Computed values

We ran ωB97X-D3(BJ) on gaseous SiH2=NH⁻ (doublet, anion of: silanimine) and found that its zero-point energy is 0.738 eV, its lowest harmonic wavenumber is 415 cm-1 and its highest harmonic wavenumber is 3528 cm-1.

When a Zn atom (bonded to 4 O; 2.98 Å from the defect) (the lower in coupling of 2 such) at an O vacancy (charge 0; the missing O was bonded to 2 In and 2 Zn; nearest metals In at 1.5 Å, Zn at 1.9 Å, In at 2.6 Å, Zn at 3.0 Å and Zn at 3.0 Å) in amorphous In-Zn mixed oxide with a molar In-to-Zn ratio of 1:2 is calculated with DFT (r2SCAN) (remark: such values missed their lab check; a learned potential made the glass), the quadrupole coupling C_Q of ⁶⁷Zn is 17.0 MHz and the field-gradient asymmetry η is 0.70.

We ran RPBE//rev-vdW-DF2 on the elementary step Ta(NH3)Cl3* → Ta(NH3)Cl2* + Cl* on the N-terminated (10-11) surface of ε-phase TaN (remark: this method puts whole depositions too far uphill) and found that its reaction energy (each species adsorbed separately) is -0.75 eV.

When a surface W atom (bonded to 10 W, and to B of the adsorbate; level with the adsorbate-free surface's top heavy atom; one of 3 alike) beside reacted BCl3 (split into BCl (on W) and 2 × Cl (on W)) on pristine W(110) (surface coverage 0.88 nm⁻²) is calculated with r²SCAN+rVV10 (remark: other products may be lower), the shortest bond length W-W is 2.67 Å, the longest bond length W-W is 3.29 Å and the bond length W-B (to the adsorbate) is 2.20 Å.